Calculated properties

NiCl on Si-terminated NiSi2(111) with 15.6 preadsorbed Si atoms per nm², supercell area of 1.15 nm²
functional: rev-vdW-DF2
remark: an adsorbed state may be short-lived
smallest bond length between Ni of the adsorbate and Si of the surface: 2.11 Å
smallest bond length between Cl of the adsorbate and Si of the surface: 2.30 Å
r(Ni–Cl) within the adsorbate: 2.31 Å